First-principles data

DFT-r2SCAN predicts that Cu3Al [P4/mmm] has an absorption cross section per unit volume of a small sphere in water from 400 to 700 nm of 25 μm²/μm³ and an absorption cross section per unit volume of a small sphere in water from 700 to 1350 nm of 0.75 μm²/μm³. r2SCAN+rVV10 predicts that PbCeBr6 [R-3] has a 6s orbital population per Pb atom (occupied states) of 2.0, a VBM-referenced center of mass of the occupied Pb 6s partial DOS of -6.34 eV, a 6p orbital population per Pb atom (occupied states) of 1.3, a 5d orbital population per Ce atom (occupied states) of 2.0, a 4f orbital population per Ce atom (occupied states) of 1.0 and a VBM-referenced center of mass of the occupied Ce 4f partial DOS of -0.90 eV. DFT-r2SCAN gives Yb2Co3Ga9 [Cmcm] a shortest Co–Ga bond length of 2.46 angstrom and a shortest Yb–Ga bond length of 2.93 angstrom. r2SCAN+rVV10 predicts that Sc2Se3 (scandium(III) selenide) [P21/m] has a m_e* along b of 0.63 mₑ, an electron effective mass along [100] of 0.64 mₑ and an effective mass of electrons along the ab-plane normal of 8.7 mₑ. DFT-r2SCAN gives Y6GaS5 [C2/m] a normalized first moment of the occupied S 3p projected density of states about E_F of -5.29 eV. r2SCAN + SOC predicts that Rb2YGaBr6 [P21/c] has a valence-band spin splitting Δ_v of 0.00 meV, a valence-band spin-splitting constant of 0.00 eV Å, a SOC-induced conduction-band spin splitting of 0.00 meV and a linear spin-splitting coefficient of the conduction band of 0.00 eV Å. DFT-r2SCAN predicts that La2SbS5 [Pbam] has a shortest Sb–S bond length of 2.62 angstrom and a shortest La–S bond length of 2.87 angstrom. DFT-r2SCAN gives BaCaInGa [F-43m] a CIELAB lightness L* of 82, a color coordinate a* of 2, a yellowness (b*) of -3 and a CIELAB chroma C* of 4.